compound, symmetry, functional, "theoretical direct gap E_g,dir [eV]"
Sr2BiNbO6, C2/m, DFT-HSE06, 3.134